Computed values

We ran GGA-PBEsol on CaZn9Si2 [I41/amd] and found that its logarithmic average phonon frequency ω_log is 8.1 meV, its clean-limit London penetration depth is 64 nm, its clean-limit coherence length is 151 nm, its spread of SC gap Δ(k) over the FS is 34 % and its twice the first moment of the Eliashberg function α²F(ω) is 169 meV². When PdAu₃Be₄ [R3, #146] is calculated with GGA-PBEsol, the logarithmic average phonon frequency ω_log is 20.1 meV, the clean-limit London penetration depth is 42 nm, the clean-limit coherence length is 469 nm, the spread of SC gap Δ(k) over the FS is 46 % and the twice the first moment of the Eliashberg function α²F(ω) is 465 meV². We ran r²SCAN on Sc₄BC₄ [I4/mmm, #139] (spin-orbit: if heavy) and found that its logarithmic average phonon frequency ω_log is 40.4 meV and its electron–phonon coupling constant times mean square phonon energy (r2SCAN, including any spin–orbit correction) is 650 meV². When ScZrTc₄ [P6₃mc, #186] (spin-orbit: if heavy) is calculated with r²SCAN, the logarithmic average phonon frequency ω_log is 14.8 meV, the clean-limit λ_L (r2SCAN, SOC-corrected where applicable) is 76 nm, the intrinsic coherence length ξ_0 (r²SCAN, SOC-corrected where applicable) is 13 nm, the relative spread of the superconducting gap over the Fermi surface (r2SCAN, with any SOC correction) is 28 % and the electron–phonon coupling constant times mean square phonon energy (r2SCAN, including any spin–orbit correction) is 361 meV². When YNiB₂ [Pnma, #62] (spin-orbit: if heavy) is calculated with r²SCAN, the logarithmic average phonon frequency ω_log is 23.8 meV, the clean-limit λ_L (r2SCAN, SOC-corrected where applicable) is 97 nm, the intrinsic coherence length ξ_0 (r²SCAN, SOC-corrected where applicable) is 57 nm, the relative spread of the superconducting gap over the Fermi surface (r2SCAN, with any SOC correction) is 26 % and the electron–phonon coupling constant times mean square phonon energy (r2SCAN, including any spin–orbit correction) is 782 meV². When Sr₂AgO₃ [Immm, #71] (spin-orbit: if heavy) is calculated with r²SCAN, the logarithmic average phonon frequency ω_log is 29.0 meV and the electron–phonon coupling constant times mean square phonon energy (r2SCAN, including any spin–orbit correction) is 243 meV². We ran GGA-PBEsol on Zr₃Mo₃SiC₅ [R3m, #160] and found that its logarithmic average phonon frequency ω_log is 19.4 meV, its clean-limit London penetration depth is 119 nm, its clean-limit coherence length is 21 nm, its spread of SC gap Δ(k) over the FS is 56 % and its twice the first moment of the Eliashberg function α²F(ω) is 704 meV². We ran GGA-PBEsol on Li₂PdH₃ [Immm, #71] and found that its logarithmic average phonon frequency ω_log is 42.6 meV, its clean-limit London penetration depth is 47 nm, its clean-limit coherence length is 63 nm, its spread of SC gap Δ(k) over the FS is 91 % and its twice the first moment of the Eliashberg function α²F(ω) is 3263 meV². When Be₂Al [P6₃/mmc, #194] is calculated with r²SCAN, the logarithmic average phonon frequency ω_log is 37.1 meV, the λ_L (clean limit, r2SCAN) is 38 nm, the coherence length ξ of the defect-free superconductor calculated with the r2SCAN functional is 95 nm, the relative width of the superconducting gap distribution on the Fermi surface (r2SCAN functional) is 22 % and the λ⟨ω²⟩ (r2SCAN) is 1251 meV². We ran GGA-PBEsol on Y₃Ni₂B₆ [Immm, #71] and found that its logarithmic average phonon frequency ω_log is 36.8 meV, its clean-limit London penetration depth is 58 nm, its clean-limit coherence length is 1089 nm and its twice the first moment of the Eliashberg function α²F(ω) is 833 meV². We ran r²SCAN on Ru₃AlB₂ [Pmm2, #25] (spin-orbit: if heavy) and found that its logarithmic average phonon frequency ω_log is 27.3 meV and its electron–phonon coupling constant times mean square phonon energy (r2SCAN, including any spin–orbit correction) is 292 meV². When Sm₃Bi₄ [P4/nmm, #129] is calculated with r²SCAN, the logarithmic average phonon frequency ω_log is 6.2 meV, the λ_L (clean limit, r2SCAN) is 104 nm, the coherence length ξ of the defect-free superconductor calculated with the r2SCAN functional is 45 nm, the relative width of the superconducting gap distribution on the Fermi surface (r2SCAN functional) is 87 % and the λ⟨ω²⟩ (r2SCAN) is 74 meV². When TiNb2 [P-3m1] (spin-orbit: if heavy) is calculated with r²SCAN, the logarithmic average phonon frequency ω_log is 14.7 meV, the clean-limit λ_L (r2SCAN, SOC-corrected where applicable) is 58 nm, the intrinsic coherence length ξ_0 (r²SCAN, SOC-corrected where applicable) is 10 nm, the relative spread of the superconducting gap over the Fermi surface (r2SCAN, with any SOC correction) is 17 % and the electron–phonon coupling constant times mean square phonon energy (r2SCAN, including any spin–orbit correction) is 408 meV². When NiRuBe₂ [Fm-3m, #225] (spin-orbit: if heavy) is calculated with r²SCAN, the logarithmic average phonon frequency ω_log is 20.0 meV, the clean-limit λ_L (r2SCAN, SOC-corrected where applicable) is 32 nm, the intrinsic coherence length ξ_0 (r²SCAN, SOC-corrected where applicable) is 466 nm, the relative spread of the superconducting gap over the Fermi surface (r2SCAN, with any SOC correction) is 74 % and the electron–phonon coupling constant times mean square phonon energy (r2SCAN, including any spin–orbit correction) is 437 meV². We ran r²SCAN on Zr [R-3m, #166] (spin-orbit: if heavy) and found that its logarithmic average phonon frequency ω_log is 11.3 meV, its clean-limit λ_L (r2SCAN, SOC-corrected where applicable) is 61 nm, its intrinsic coherence length ξ_0 (r²SCAN, SOC-corrected where applicable) is 22 nm, its relative spread of the superconducting gap over the Fermi surface (r2SCAN, with any SOC correction) is 20 % and its electron–phonon coupling constant times mean square phonon energy (r2SCAN, including any spin–orbit correction) is 204 meV². We ran GGA-PBEsol on Ti₂Nb₂C₃Cl₂ [P-3m1, #164] and found that its logarithmic average phonon frequency ω_log is 28.9 meV, its clean-limit London penetration depth is 69 nm, its clean-limit coherence length is 219 nm, its spread of SC gap Δ(k) over the FS is 32 % and its twice the first moment of the Eliashberg function α²F(ω) is 770 meV². We ran r²SCAN on Sc3O2S2 [R-3m] (spin-orbit: if heavy) and found that its logarithmic average phonon frequency ω_log is 31.2 meV, its clean-limit λ_L (r2SCAN, SOC-corrected where applicable) is 101 nm, its intrinsic coherence length ξ_0 (r²SCAN, SOC-corrected where applicable) is 9 nm, its relative spread of the superconducting gap over the Fermi surface (r2SCAN, with any SOC correction) is 82 % and its electron–phonon coupling constant times mean square phonon energy (r2SCAN, including any spin–orbit correction) is 1435 meV². We ran GGA-PBEsol on LiLa₂O₃ [Immm, #71] and found that its logarithmic average phonon frequency ω_log is 23.1 meV, its clean-limit London penetration depth is 71 nm, its clean-limit coherence length is 1205 nm, its spread of SC gap Δ(k) over the FS is 174 % and its twice the first moment of the Eliashberg function α²F(ω) is 360 meV². We ran GGA-PBEsol on Sc4ZrP5 [P63/mmc] and found that its logarithmic average phonon frequency ω_log is 22.6 meV, its clean-limit London penetration depth is 103 nm, its clean-limit coherence length is 259 nm, its spread of SC gap Δ(k) over the FS is 113 % and its twice the first moment of the Eliashberg function α²F(ω) is 344 meV². When LiPdGe [P6₃/mmc, #194] (spin-orbit: if heavy) is calculated with r²SCAN, the logarithmic average phonon frequency ω_log is 6.5 meV, the clean-limit λ_L (r2SCAN, SOC-corrected where applicable) is 40 nm, the intrinsic coherence length ξ_0 (r²SCAN, SOC-corrected where applicable) is 134 nm, the relative spread of the superconducting gap over the Fermi surface (r2SCAN, with any SOC correction) is 59 % and the electron–phonon coupling constant times mean square phonon energy (r2SCAN, including any spin–orbit correction) is 154 meV². We ran GGA-PBEsol on TmTa₅B₁₂ [Pmmm, #47] and found that its logarithmic average phonon frequency ω_log is 26.7 meV, its clean-limit London penetration depth is 40 nm, its clean-limit coherence length is 168 nm, its spread of SC gap Δ(k) over the FS is 53 % and its twice the first moment of the Eliashberg function α²F(ω) is 1206 meV². We ran r²SCAN on V₃N [C222₁, #20] (spin-orbit: if heavy) and found that its logarithmic average phonon frequency ω_log is 25.9 meV, its clean-limit λ_L (r2SCAN, SOC-corrected where applicable) is 79 nm, its intrinsic coherence length ξ_0 (r²SCAN, SOC-corrected where applicable) is 176 nm, its relative spread of the superconducting gap over the Fermi surface (r2SCAN, with any SOC correction) is 41 % and its electron–phonon coupling constant times mean square phonon energy (r2SCAN, including any spin–orbit correction) is 516 meV². We ran r²SCAN on Co₃BeSi₄ [R3m, #160] and found that its logarithmic average phonon frequency ω_log is 23.8 meV, its λ_L (clean limit, r2SCAN) is 53 nm, its coherence length ξ of the defect-free superconductor calculated with the r2SCAN functional is 95 nm, its relative width of the superconducting gap distribution on the Fermi surface (r2SCAN functional) is 65 % and its λ⟨ω²⟩ (r2SCAN) is 596 meV². We ran r²SCAN on Ti₄VC₅ [I4/m, #87] (spin-orbit: if heavy) and found that its logarithmic average phonon frequency ω_log is 39.1 meV, its clean-limit λ_L (r2SCAN, SOC-corrected where applicable) is 56 nm, its intrinsic coherence length ξ_0 (r²SCAN, SOC-corrected where applicable) is 330 nm, its relative spread of the superconducting gap over the Fermi surface (r2SCAN, with any SOC correction) is 60 % and its electron–phonon coupling constant times mean square phonon energy (r2SCAN, including any spin–orbit correction) is 1114 meV². When La₆MgIn [Fm-3m, #225] is calculated with GGA-PBEsol, the logarithmic average phonon frequency ω_log is 6.2 meV, the clean-limit London penetration depth is 81 nm, the clean-limit coherence length is 31 nm, the spread of SC gap Δ(k) over the FS is 17 % and the twice the first moment of the Eliashberg function α²F(ω) is 67 meV². When rock-salt ScO is calculated with GGA-PBEsol, the logarithmic average phonon frequency ω_log is 23.9 meV, the clean-limit London penetration depth is 36 nm, the clean-limit coherence length is 28 nm, the spread of SC gap Δ(k) over the FS is 61 % and the twice the first moment of the Eliashberg function α²F(ω) is 958 meV². We ran r²SCAN on Li4ON2 [Imm2] and found that its logarithmic average phonon frequency ω_log is 39.9 meV and its λ⟨ω²⟩ (r2SCAN) is 672 meV². We ran r²SCAN on VCoB₃ [Cmcm, #63] (spin-orbit: if heavy) and found that its logarithmic average phonon frequency ω_log is 41.9 meV and its electron–phonon coupling constant times mean square phonon energy (r2SCAN, including any spin–orbit correction) is 579 meV². When Tc₃N [P-6m2, #187] (spin-orbit: if heavy) is calculated with r²SCAN, the logarithmic average phonon frequency ω_log is 28.3 meV, the clean-limit λ_L (r2SCAN, SOC-corrected where applicable) is 42 nm, the intrinsic coherence length ξ_0 (r²SCAN, SOC-corrected where applicable) is 197 nm, the relative spread of the superconducting gap over the Fermi surface (r2SCAN, with any SOC correction) is 52 % and the electron–phonon coupling constant times mean square phonon energy (r2SCAN, including any spin–orbit correction) is 629 meV². We ran GGA-PBEsol on Li₂AlB₂ [R-3m, #166] and found that its logarithmic average phonon frequency ω_log is 28.4 meV, its clean-limit London penetration depth is 35 nm, its clean-limit coherence length is 117 nm, its spread of SC gap Δ(k) over the FS is 207 % and its twice the first moment of the Eliashberg function α²F(ω) is 1575 meV². When TiNbC2 [R-3m] is calculated with GGA-PBEsol, the logarithmic average phonon frequency ω_log is 39.3 meV, the clean-limit London penetration depth is 42 nm, the clean-limit coherence length is 198 nm, the spread of SC gap Δ(k) over the FS is 34 % and the twice the first moment of the Eliashberg function α²F(ω) is 1286 meV². We ran GGA-PBEsol on InGeTe₂ [R-3m, #166] and found that its logarithmic average phonon frequency ω_log is 9.5 meV, its clean-limit London penetration depth is 51 nm, its clean-limit coherence length is 128 nm, its spread of SC gap Δ(k) over the FS is 14 % and its twice the first moment of the Eliashberg function α²F(ω) is 96 meV².